Computed values

ωB97M-V/C-PCM//B3LYP-D4 gives the reaction of the SiO₂ model cluster Si(OSiH₃)F₂-OSiH₃ with two molecules of HF in water that breaks the Si–O bond (3 additional explicit water molecules, 1 M preassociated etchant, associative pathway) (remark: this method missed its lab check; the change with temperature is unreliable) a log10 of the Eyring rate constant per bond (s⁻¹) at 80 °C and 1 M preassociated etchant of 2.5. ωB97M-V/C-PCM//B3LYP-D4 predicts that the etch reaction in which NH₃ in water breaks the Zn-O bond of Zn(OH)(H₂O)₂-OZn(OH)(H₂O)₂ (a cluster mimicking IGZO, ITO or another oxide of In, Ga, Zn or Sn) (plus 3 explicit H2O, etchant conc. 1 M, route beginning with attachment of the incoming group to the metal) (remark: this method missed its lab check; the change with temperature is unreliable; the metal has fewer neighbors than in many solids, so may react far more easily than its film; the metal may hold too few waters; ωB97M-V's barriers on metals are below measured ones; forms with a further bridge, which can be much lower, were left out) has a log10 of the pseudo-first-order Eyring rate constant per bond in s⁻¹ at 80 °C and 1 mol/L etchant of 6.6. PBE0-D3(BJ)/SMD//B3LYP-D4 predicts that water-induced Ge–O bond scission in aqueous Ge(OH)₂F-OGe(OH)₃ (a molecular model of GeO₂) (associative pathway in pure water, 3 extra explicit H2O) (remark: this method missed its lab check; the change with temperature is unreliable) has a log10(k_Eyring/s⁻¹) per bond at 80 °C in pure water of 8.8 and a log10(k_Eyring/s⁻¹) per bond at 160 °C in pure water of 7.7. LC-ωPBE-D3(BJ)/SMD//B3LYP-D4 predicts that the aqueous cleavage of the Si-H bond of Si(OSiH3)3-H (a cluster model of silicon's native oxide) by water (helped by ethylenediamine) (3 additional explicit water molecules, 1 M etchant, associative mechanism) (remark: this method missed its lab check; the change with temperature is unreliable) has a log10 of the pseudo-first-order Eyring rate constant per bond in s⁻¹ at 80 °C and 1 mol/L etchant of 1.4. LC-ωPBE-D3(BJ)/SMD//B3LYP-D4 gives the aqueous cleavage of the Si-Si bond of SiH2(SiH3)-SiH3 (a cluster model of silicon) by water (helped by F⁻) (3 further explicit waters, etchant at 1 mol/L, direct path with no adduct) (remark: this method missed its lab check; the change with temperature is unreliable; rough, as its top isn't a saddle) a log10 of the pseudo-first-order Eyring rate constant per bond in s⁻¹ at 80 °C and 1 mol/L etchant of -7.4. r2SCAN-D4/SMD//B3LYP-D4 predicts that Si(OSiH₃)(OH)F–OSiH₃ + H2O (aqueous Si–O cleavage assisted by H₃PO₄, SiO₂ cluster model) (3 additional explicit water molecules, 1 M etchant, associative mechanism) (remark: this method missed its lab check; the change with temperature is unreliable) has a log10 of the pseudo-first-order Eyring rate constant per bond in s⁻¹ at 80 °C and 1 mol/L etchant of 2.3 and a log10 of the pseudo-first-order Eyring rate constant per bond in s⁻¹ at 160 °C and 1 mol/L etchant of 2.2. r2SCAN-D4/SMD//B3LYP-D4 predicts that the aqueous cleavage of the Si-Br bond of SiH(SiH3)2-Br (a cluster model of silicon after a halogen's etch) by HF2⁻ (3 further explicit waters, etchant at 1 mol/L, associative path) (remark: this method missed its lab check; the change with temperature is unreliable) has a log10 of the pseudo-first-order Eyring rate constant per bond in s⁻¹ at 80 °C and 1 mol/L etchant of 3.5. PBE0-D3(BJ)/SMD//B3LYP-D4 gives the aqueous cleavage of the Si-O bond of C8H24O4Si4 (SMILES C[Si]1(C)O[Si](C)(C)O[Si:1](C)(C)[O:2][Si](C)(C)O1, between its mapped atoms) by acid hydrolysis with H3O⁺ (3 additional explicit water molecules, 1 M etchant, associative mechanism) (remark: this method missed its lab check; the change with temperature is unreliable; probably too high, as the hydronium must stay beside the bond) a log10 of the pseudo-first-order Eyring rate constant per bond in s⁻¹ at 80 °C and 1 mol/L etchant of -3.5 and a log10 of the pseudo-first-order Eyring rate constant per bond in s⁻¹ at 160 °C and 1 mol/L etchant of -2.5.